Fe2B7 (space group No. 55) by r2SCAN => Fe 3d contribution to N(EF) in states per eV per Fe atom 0.52, B 2p contribution to N(EF) in states per eV per B atom 0.065
LaYGaAl (space group No. 216) by r2SCAN => V/N 25.2 Å³ per atom
MgIn3 (space group Pm-3m) by r2SCAN => avg. Bader vol. (Mg) 8.5 Å³, avg. Bader vol. (In) 29.6 Å³
Er3CuGeS7 (space group No. 173) by r2SCAN => electron DOS effective mass 1.1 mₑ, conduction-band effective DOS at 300 K 2.8e+19 cm^-3, splitting between the lowest and second-lowest conduction bands 0.44 eV, hole effective mass 1.2 mₑ, effective hole mass for density of states calculations 1.9 mₑ, valence-band effective DOS at 300 K 6.6e+19 cm^-3
TlAgPuTe3 (space group Cmcm) by r2SCAN+rVV10 => ΔE to next VB (same spin) 0.00 eV
La3YAg4 (space group No. 123) by r2SCAN => colour parameter L* 74, CIELAB a* -1, CIELAB b* (+ yellow, − blue) 1, chroma (C*ab) 2
Hf3Cu2Al7 (space group No. 166) by r2SCAN => Vzz at the Cu nucleus -0.08 ×10²¹ V/m², asymmetry parameter η of the Cu EFG tensor 0.00, absolute value of the nuclear quadrupole coupling constant of copper 0.432 MHz, highest Cu NQR frequency 0.216 MHz
ScTiN (space group No. 62) by r2SCAN => V/N 14.2 Å³ per atom
BaPd3Zn9 (space group No. 12) by r2SCAN => optical absorption per unit volume of a small spherical particle in water between 400 and 700 nm 21 μm²/μm³, optical absorption per unit volume of a small spherical particle in water between 700 and 1350 nm 3.7 μm²/μm³
K2Zn(NH2)4 (potassium ammonozincate) (space group No. 2) by r2SCAN => electron DOS effective mass 0.45 mₑ, conduction-band effective DOS at 300 K 7.5e+18 cm^-3, splitting between the lowest and second-lowest conduction bands 2.31 eV, hole effective mass 2.0 mₑ, effective hole mass for density of states calculations 3.1 mₑ, valence-band effective DOS at 300 K 1.3e+20 cm^-3
Sc3Ag2Ga3 (space group No. 63) by r2SCAN => imaginary part of the dielectric constant due to interband transitions at 3 eV 10, imaginary part of the dielectric constant due to interband transitions at 5 eV 9.8
BaZr4(AsO4)6 (space group No. 148) by HSE06 => calculated Eg^dir 6.49 eV, bandgap calculated with spin–orbit coupling (SOC) 6.46 eV